First-principles data

crystal  system  theory  remark  smallest bonded Hf–O distance [angstrom]  longest Hf–O bond length [angstrom]
hydroxylated m-HfO₂(-111) with terminal and bridging OH coverages of 2.3 and 2.3 nm⁻²  surface Hf atom (bonded to 7 O; 1.8 Å below the adsorbate-free surface's top heavy atom) beside intact adsorbed HfCl4, at a coverage of 0.76/nm²  r²SCAN+rVV10  partly dissociated, with a bond stretched by over 18%; at best metastable, as a reacted form is lower; a bond of the surface opens  2.06  2.25